Crystal, Space group, Theory, Bulk modulus K [GPa]
Mn3In2F8, C2/m, r2SCAN+U+rVV10, 20
Sc11Ni4Cu9, Cmmm, r2SCAN+rVV10, 101
Mg4Ir7Ge6, Im-3m, r2SCAN meta-GGA, 178
LiMnW2O8, C2/c, r2SCAN+U, 122
ThNb2O7, Cmcm, r2SCAN meta-GGA, 190
CaNi2F6, Pbcn, r2SCAN meta-GGA, 86
Sc2GeTe4, C2/m, r2SCAN meta-GGA, 37
ZrSi2O6, C2/c, r2SCAN+rVV10, 100
Cd5TeS4, P3m1, r2SCAN+rVV10, 57
RbPbAsO4, Pnma, r2SCAN meta-GGA, 26
BaReN3, C2/c, r2SCAN meta-GGA, 64
Sc7SiS5, Cmcm, r2SCAN meta-GGA, 100